At the DFT (LDA) level, ScN in #187 shows a formation energy of -1.8 eV per atom. As measured, ScN (Fm-3m) has a formation enthalpy of -285 kJ/mol (298 K).